Calculated properties

Si3N4 (P6_3/m), β-Si3N4 prototype, stretched along [0001] with all other strains free to relax
functional: DFT-r2SCAN
length of the most stretched Si–N bond at 0% tensile strain: 1.735 Å
length of the most stretched Si–N bond at 1% tensile strain: 1.743 Å
length of the most stretched Si–N bond at 2.5% tensile strain: 1.754 Å
length of the most stretched Si–N bond at 5% tensile strain: 1.775 Å
length of the most stretched Si–N bond at 7.5% tensile strain: 1.796 Å
length of the most stretched Si–N bond at 10% tensile strain: 1.819 Å